With PBEsol, we obtain for B2CoGaO6 in R-3, rhombohedral (opposite spins on successive (10-10) layers) a magnetic moment per atom of 0.00 μB/atom.
Calculations on Ge2IrLaMg in I-4m2, tetragonal (uniaxially strained by +2.4% along [001]) with rMGGAC yield a DOS within ~0.2 eV of EF of 0.400 states/eV per atom.
With PBEsol, we obtain for F6NbZn in Fm-3m, cubic (under biaxial strain of -1.5% in the (001) plane, other dimensions fixed) (remark: doubtful: the average over energy may be far from the value at the Fermi level itself, and can even change the other way) a DOS within ~0.2 eV of EF of 1.795 states/eV per atom.
Calculations on Co5Ni5Pd2 in C2/m, monoclinic (-1% (010) biaxial strain) with r2SCAN yield a DOS within ~0.4 eV of EF of 0.862 states/eV per atom, a spin polarization P close to the Fermi level of -68.94 %, a maximum atom-resolved spin moment of 2.025 μ_B, an E_strain of 2.116 meV/atom and a mean in-plane stress σ∥ (positive = tensile) of -2.958 GPa.
Calculations on Hf2MoO8Ti in C222, orthorhombic with optPBE-vdW yield a formation enthalpy of -3.15 eV per atom.
Calculations on Co2GeSbZr2 in I-42d, tetragonal with r2SCAN yield a D_calc of 7.718 g cm⁻³, an average nearest-neighbor distance of 2.550 angstrom, a unit cell dimension a of 5.979 angstrom, a cell length c of 11.91 angstrom and an average Co-site bond length (8 nearest neighbors) of 2.586 angstrom.
Calculations on ordered AgTe0.5S0.5 in Cmc2_1, orthorhombic with optPBE-vdW yield a DOS within ~0.2 eV of EF of 0.142 states/eV per atom.
Calculations on Bi3GaSnZn in Imm2, orthorhombic (shear strain of +4.5% between the [001] and [100] directions) with PBEsol yield a DOS within ~0.2 eV of EF of 0.151 states/eV per atom, an E_strain of 4.723 meV/atom and a shear stress of 1.003 GPa.
Calculations on HfMg2Pb in P4/mmm, tetragonal with MS2 yield a volume per atom of 21.4 Å³ per atom.
Calculations on Cd2Hg2S3Te in P4mm, tetragonal with MACE-MPA-0 (machine-learned potential) yield a formation enthalpy of -0.24 eV per atom.
With r2SCAN+SOC, we obtain for C10H10At2N2Pd in C2/m, monoclinic a calculated smallest direct gap of 1.349 eV.
Calculations on CH3F2NOS in P-1 (at 1 GPa) with HSE06+D3(BJ) yield a calculated smallest direct gap of 6.876 eV.
Calculations on Ge2Hf2Pd4Si2Zr in Immm, orthorhombic (at the lattice parameters of Hf2ZrNi4Ge2Si2) with r2SCAN yield a compression modulus of 302 GPa.
Calculations on F2H4K3Rb3 in C2, monoclinic with r2SCAN+D3(BJ)-ATM+SOC yield a formation enthalpy of -1.17 eV per atom.
With r2SCAN, we obtain for Co2LiSi in Fm-3m a formation enthalpy of -0.31 eV per atom.
With optB88-vdW, we obtain for HgCl2 in R-3m a c33 of 27.74 GPa, a c44 of 7.14 GPa and a Poisson's ratio (Hill) of 0.332.